DFT results

We ran OFR2 on CuAl2-type In₂Cu and found that its computed band gap is 0.0 eV.
When A15 niobium-germanium (-1% isotropic strain within the (111) plane) is calculated with HSE, the computed band gap is 0.0 eV. In the lab, unstrained Nb3Ge (A15, Pm-3n) shows a band gap of 0 eV (a metal, no gap).